At the ωB97M-V//ωB97X-D3(BJ) level, the gas-phase dissociation Ir(C5Me5)(C2H4)⁻ → Ir(C2H4)⁻ + C5Me5 (remark: not checked against measurements; a ground state's spin is unsure; spin-contaminated) shows a dissociation energy (T = 0 K) of 4.20 eV.
At the ωB97M-V//ωB97X-D3(BJ) level, the gas-phase dissociation SnMe3I⁻ → SnMe3 + I⁻ (remark: not checked against measurements) shows a dissociation energy (T = 0 K) of 0.60 eV.
At the ωB97M-V//ωB97X-D3(BJ) level, the gas-phase dissociation SiCl2(NMe2)2⁻ → SiCl(NMe2)2 + Cl⁻ (remark: not checked against measurements; the ion is at best metastable; a dipole-bound anion wouldn't show in this basis) shows a dissociation energy (T = 0 K) of 1.18 eV.
According to ωB97M-V//ωB97X-D3(BJ), the gas-phase dissociation SiEt2Cl⁻ → SiEt2 + Cl⁻ (remark: not checked against measurements) has a dissociation energy (T = 0 K) of 1.82 eV.
According to ωB97M-V//ωB97X-D3(BJ), the gas-phase dissociation n-C4H10⁺ → nBu⁺ (rearranged) + H (parent molecule: butane) (remark: not checked against measurements) has a dissociation energy (T = 0 K) of 1.10 eV.
At the ωB97M-V//ωB97X-D3(BJ) level, the reaction AlH(NCO)⁺(g) → Al(NCO)⁺(g) + H(g) (remark: not checked against measurements) shows a dissociation energy (T = 0 K) of 3.46 eV.
At the ωB97M-V//ωB97X-D3(BJ) level, the gas-phase dissociation 2-C5F8⁻ → CF3CCCF2 + CF3⁻ (parent molecule: octafluoro-2-pentyne) (remark: not checked against measurements) shows a dissociation energy (T = 0 K) of 2.83 eV.
According to ωB97M-V//ωB97X-D3(BJ), the gas-phase reaction ScOF⁻ → ScF + O⁻ (remark: not checked against measurements; spin-contaminated) has a dissociation energy (T = 0 K) of 6.21 eV.